Within DFT (r2SCAN), BaIn₂ intermetallic (space group #74) is found to have an average QTAIM charge of Ba of 1.17 e and an average QTAIM charge of In of -0.59 e.
Within DFT (r2SCAN), SrNi2Al9 (space group I41/amd) is found to have an average QTAIM charge of Sr of 1.28 e, an average QTAIM charge of Ni of -2.66 e and an average QTAIM charge of Al of 0.45 e.
Within DFT (r2SCAN), Y₆Ag₅Au intermetallic (space group #65) is found to have an average QTAIM charge of Y of 1.62 e, an average QTAIM charge of Ag of -1.53 e and an average QTAIM charge of Au of -2.03 e.
Within DFT (r2SCAN), MnNi₄ intermetallic (space group #87) is found to have an average QTAIM charge of Mn of 0.67 e and an average QTAIM charge of Ni of -0.17 e.
Within DFT (r2SCAN), V6IrGa (space group Pm-3) is found to have an average QTAIM charge of V of 0.60 e, an average QTAIM charge of Ir of -2.45 e and an average QTAIM charge of Ga of -1.15 e.
YHgPb₂ intermetallic (space group #123) was studied in DFT (r2SCAN), where its average QTAIM charge of Y equals 1.59 e, its average QTAIM charge of Hg equals -0.66 e and its average QTAIM charge of Pb equals -0.46 e.
Within r²SCAN+rVV10, C15H14N2O (space group P21) is found to have an average QTAIM charge of C of 0.15 e, an average QTAIM charge of H of 0.11 e, an average QTAIM charge of O of -1.26 e and an average QTAIM charge of N of -1.31 e.
Within DFT (r2SCAN), LuCuS2 (space group P3m1) is found to have an average QTAIM charge of Lu of 1.95 e, an average QTAIM charge of Cu of 0.52 e and an average QTAIM charge of S of -1.23 e.
calcium magnesium iridium germanide (CaMgIrGe₂) (space group #119) was studied in DFT (r2SCAN), where its average QTAIM charge of Ca equals 1.40 e, its average QTAIM charge of Mg equals 1.60 e, its average QTAIM charge of Ir equals -1.39 e and its average QTAIM charge of Ge equals -0.81 e.
Within r²SCAN+U, AuNp(PO₄)₂ (space group #2) is found to have an average QTAIM charge of Au of 0.58 e, an average QTAIM charge of Np of 2.92 e, an average QTAIM charge of P of 3.89 e and an average QTAIM charge of O of -1.41 e.
Within DFT (r2SCAN), Zr₃Co₂In₂ intermetallic (space group #65) is found to have an average QTAIM charge of Zr of 1.26 e, an average QTAIM charge of Co of -1.08 e and an average QTAIM charge of In of -0.80 e.
molybdenum platinum gallium nitride (Mo₃PtGaN) (space group #198) was studied in DFT (r2SCAN), where its average QTAIM charge of Mo equals 0.88 e, its average QTAIM charge of Pt equals -1.38 e, its average QTAIM charge of Ga equals 0.26 e and its average QTAIM charge of N equals -1.50 e.
Within r²SCAN+U, manganese niobium vanadium oxide (MnNbVO₆) (space group #29) is found to have an average QTAIM charge of Mn of 1.66 e, an average QTAIM charge of Nb of 2.84 e, an average QTAIM charge of V of 2.34 e and an average QTAIM charge of O of -1.14 e.
lithium thallium neptunium telluride (LiTl₄Np₃Te₈) (space group #166) was studied in r²SCAN+rVV10, where its average QTAIM charge of Li equals 0.91 e, its average QTAIM charge of Tl equals 0.48 e, its average QTAIM charge of Np equals 1.64 e and its average QTAIM charge of Te equals -0.97 e.
Within DFT (r2SCAN), Ti₅Ru₃ intermetallic (space group #123) is found to have an average QTAIM charge of Ti of 1.00 e and an average QTAIM charge of Ru of -1.64 e.
Sc₃PdGaAl₂Ge₂ (space group #38) was studied in DFT (r2SCAN), where its average QTAIM charge of Sc equals 1.50 e, its average QTAIM charge of Pd equals -2.68 e, its average QTAIM charge of Ga equals -0.28 e, its average QTAIM charge of Al equals 1.37 e and its average QTAIM charge of Ge equals -2.14 e.
Within DFT (r2SCAN), Ru₂PdPt₈ intermetallic (space group #12) is found to have an average QTAIM charge of Ru of 0.48 e, an average QTAIM charge of Pd of 0.14 e and an average QTAIM charge of Pt of -0.14 e.
Within DFT (r2SCAN), gold tin antimonide (Au₃SnSb₂) (space group #139) is found to have an average QTAIM charge of Au of -0.62 e, an average QTAIM charge of Sn of 0.82 e and an average QTAIM charge of Sb of 0.52 e.
Within DFT (r2SCAN), MnCoRuAl intermetallic (space group #216) is found to have an average QTAIM charge of Mn of 0.62 e, an average QTAIM charge of Co of -0.68 e, an average QTAIM charge of Ru of -1.84 e and an average QTAIM charge of Al of 1.89 e.
Within DFT (r2SCAN), strontium yttrium chromium nitride (SrY₂CrN₄) (space group #63) is found to have an average QTAIM charge of Sr of 1.49 e, an average QTAIM charge of Y of 1.97 e, an average QTAIM charge of Cr of 1.53 e and an average QTAIM charge of N of -1.74 e.
Within DFT (r2SCAN), La₄Ag₂GaAl intermetallic (space group #166) is found to have an average QTAIM charge of La of 1.25 e, an average QTAIM charge of Ag of -1.09 e, an average QTAIM charge of Ga of -1.57 e and an average QTAIM charge of Al of -1.26 e.
Within DFT (r2SCAN), SrMg3Zn (space group P21/m) is found to have an average QTAIM charge of Sr of 1.24 e, an average QTAIM charge of Mg of 0.43 e and an average QTAIM charge of Zn of -2.53 e.
Within r²SCAN+rVV10, MgGeTe₂ (space group #166) is found to have an average QTAIM charge of Mg of 1.62 e, an average QTAIM charge of Ge of 0.53 e and an average QTAIM charge of Te of -1.08 e.
Hf₄Ni₃Al₁₆ intermetallic (space group #123) was studied in DFT (r2SCAN), where its average QTAIM charge of Hf equals 0.96 e, its average QTAIM charge of Ni equals -3.28 e and its average QTAIM charge of Al equals 0.38 e.
cesium calcium copper fluoride (Cs₃CaCu₂F₉) (space group #5) was studied in r²SCAN+U, where its average QTAIM charge of Cs equals 0.91 e, its average QTAIM charge of Ca equals 1.67 e, its average QTAIM charge of Cu equals 1.42 e and its average QTAIM charge of F equals -0.80 e.
Within r²SCAN+rVV10, magnesium scandium chloride (Mg₂ScCl₆) (space group #2) is found to have an average QTAIM charge of Mg of 1.74 e, an average QTAIM charge of Sc of 1.57 e and an average QTAIM charge of Cl of -0.84 e.
CsY(CO₃)₂ (space group #15) was studied in DFT (r2SCAN), where its average QTAIM charge of Cs equals 0.90 e, its average QTAIM charge of Y equals 2.36 e, its average QTAIM charge of C equals 2.35 e and its average QTAIM charge of O equals -1.33 e.
Within DFT (r2SCAN), Mg₂AgSn intermetallic (space group #11) is found to have an average QTAIM charge of Mg of 1.51 e, an average QTAIM charge of Ag of -1.61 e and an average QTAIM charge of Sn of -1.42 e.
Sc₃CoPd₂ intermetallic (space group #123) was studied in DFT (r2SCAN), where its average QTAIM charge of Sc equals 1.53 e, its average QTAIM charge of Co equals -1.50 e and its average QTAIM charge of Pd equals -1.55 e.
Within DFT (r2SCAN), silver rhodium sulfide (AgRhS₂) (space group #160) is found to have an average QTAIM charge of Ag of 0.43 e, an average QTAIM charge of Rh of 0.62 e and an average QTAIM charge of S of -0.52 e.
Within DFT (r2SCAN), Sc₃ZrCu₈ intermetallic (space group #156) is found to have an average QTAIM charge of Sc of 1.49 e, an average QTAIM charge of Zr of 1.33 e and an average QTAIM charge of Cu of -0.72 e.
Within DFT (r2SCAN), MgNi₂Sn₄ intermetallic (space group #166) is found to have an average QTAIM charge of Mg of 1.54 e, an average QTAIM charge of Ni of -0.69 e and an average QTAIM charge of Sn of -0.04 e.